Simulation summary

zirconium-alloyed rutile TiO₂ containing 1 Zr in place of Ti per 8 formula units, (110) film clamped to the lattice of IrO2, space group P1, the ideal rutile cell's axes a ≤ b, single domain at 0 K and fixed strain
functional: r²SCAN+rVV10 with PBEsol's Born charges and ε∞
remark: this method missed its lab check; for one orientation of the dopants; the cell is polar, so this may be a frozen ferroelectric's response; undoped rutile TiO2 comes out much too soft
directionally averaged static relative permittivity εr: 274
out-of-plane ε(0): 223
εs along a: 248
static dielectric tensor component εbb: 213
static relative permittivity along the c axis: 362

Hf₀.₅Zr₀.₅O₂:Si (6.25 cat%) in the monoclinic P21/c phase, in-plane cell vectors of the polar phase's (111) plane scaled by +2% biaxial strain, own orientation of lowest energy, one special quasi-random Hf₁₅Zr₁₅Si₂O₆₄ cell
functional: r²SCAN+rVV10
remark: not checked against measurements
average low-frequency dielectric constant at constant strain: 19.3
out-of-plane static permittivity at fixed strain, long axis about 55° and twofold axis about 55° from the film normal, with the normal inside the obtuse monoclinic angle: 19.8
average high-frequency dielectric constant ε∞: 4.77
minimum principal static dielectric constant (clamped, constant strain): 16.0
intermediate principal static dielectric constant at constant strain: 20.4
highest principal static k value at fixed strain: 21.4

tetragonal P42/nmc HfO₂ with Y and Ta substituting 6.25% and 6.25% of the cations, respectively, in-plane cell vectors of the polar phase's (001) plane scaled by 0% biaxial strain, own orientation of lowest energy, one special quasi-random Hf₂₈Y₂Ta₂O₆₄ cell
functional: r2SCAN meta-GGA
remark: the same calculation in r2SCAN+rVV10 missed its lab check; the tetragonal cell is distorted, and is tetragonal only on average; linear only in small fields
average low-frequency dielectric constant at constant strain: 40.7
out-of-plane static permittivity at fixed strain, fourfold axis in plane: 58.1
minimum principal static dielectric constant (clamped, constant strain): 19.7
intermediate principal static dielectric constant at constant strain: 42.8
highest principal static k value at fixed strain: 59.7

polar orthorhombic (Pca21) ZrO2, (001) film at -3% biaxial strain
functional: r²SCAN+rVV10
remark: not checked against measurements
average low-frequency dielectric constant at constant strain: 22.8
clamped out-of-plane dielectric constant of the film (static): 25.7
average high-frequency dielectric constant ε∞: 5.08
static dielectric tensor component ε11 at fixed strain, with 1 along the long axis a: 19.6
strain-clamped static dielectric constant εbb: 23.3
polar-axis (c) static dielectric constant, strain-clamped: 25.7

polar orthorhombic (Pca21) HfO2 with Sn on 18.8% of the cation sites, stress-free, one quasi-random Hf26Sn6O64 cell
functional: DFT-LDA
average low-frequency dielectric constant at constant strain: 21.1
static dielectric tensor component ε11 at fixed strain, with 1 along the long axis a: 18.4
strain-clamped static dielectric constant εbb: 22.6
polar-axis (c) static dielectric constant, strain-clamped: 22.3

TiO₂ in the rutile structure, (100) film at -1% biaxial strain, space group Pnnm, the ideal rutile cell's axes, single domain at 0 K and fixed strain
functional: DFT (PBEsol)
remark: the same calculation in r2SCAN+rVV10 missed its lab check; its symmetry isn't settled; undoped rutile TiO2 comes out much too soft
directionally averaged static relative permittivity εr: 371
out-of-plane ε(0): 366
εs along a: 366
static dielectric tensor component εbb: 238
static relative permittivity along the c axis: 510

polar orthorhombic (Pca21) ZrO2 with Ge on 6.25% of the cation sites, stress-free, one quasi-random Zr30Ge2O64 cell
functional: DFT (PBEsol)
average low-frequency dielectric constant at constant strain: 28.0
static dielectric tensor component ε11 at fixed strain, with 1 along the long axis a: 21.8
strain-clamped static dielectric constant εbb: 30.9
polar-axis (c) static dielectric constant, strain-clamped: 31.2

HfO₂ in the tetragonal P42/nmc phase, in-plane lattice fixed to the polar phase's (101) plane at 0% biaxial strain, most stable orientation of this phase
functional: DFT-LDA
remark: the same calculation in r2SCAN+rVV10 missed its lab check; functionals disagree widely
average low-frequency dielectric constant at constant strain: 54.2
static εzz at fixed strain, z along the film normal and the fourfold axis at about 45° to z: 45.5
minimum principal static dielectric constant (clamped, constant strain): 18.0
intermediate principal static dielectric constant at constant strain: 69.4
highest principal static k value at fixed strain: 75.1